Computed values

SiO2(101) (α-cristobalite, 4.9 single silanols/nm²), reaction O-H* + SiCl4 + NH3 → O-SiCl3* + NH3·HCl (first ligand exchange), periodic cell with a 1.63 nm² cross section by HSE06-D3(BJ)//r2SCAN+rVV10 with a ωB97M-V cluster correction (remark: not checked against measurements) -> co-adsorption energy of both molecules before reaction, negative if bound -1.17 eV, reaction energy from isolated reactants to adsorbed products (before desorption) -2.22 eV